First-principles data

r²SCAN+rVV10 gives Bi2MoTe2 (Pmm2) a density of 8.69 g/cc, a ΔE vs. competing phases of 81 meV atom⁻¹, an E_coh of 3.34 eV atom⁻¹ and a density of states at the Fermi energy of 0.179 per eV per atom.